Simulation summary

r²SCAN+rVV10 predicts that an N atom (bonded to H and 2 C, and to Hf of the surface; donating an H bond to F) of intact adsorbed HNMe2 on amorphous HfO2 with 6.7 F per nm² (coverage 0.84 per nm²) (remark: one small patch, and a learned potential made the glass; the surface is metastable, as it has a lower form; a bond of the surface opens) has a bond distance R(N–H) of 1.02 Å, a bond distance R(N–C) of 1.48 Å, a d(N–Hf_surf) of 2.36 Å, a H···F distance of the donated hydrogen bond of 2.08 Å and a height h above the top non-H atom of the adsorbate-free slab of -0.4 Å.
r²SCAN+rVV10 gives an N atom (bonded to H and 2 C, and to Ta of the surface) of intact adsorbed pyrrole on distorted form of the adsorbate-free c-TaN(100) surface (adsorbed at a surface density of 0.65 × 10¹⁴ per cm²) (remark: the thin slab distorts; the surface is metastable, as it has a lower form) a bond distance R(N–H) of 1.02 Å, a bond distance R(N–C) of 1.55 Å, a d(N–Ta_surf) of 2.27 Å and a height h above the top non-H atom of the adsorbate-free slab of 1.4 Å.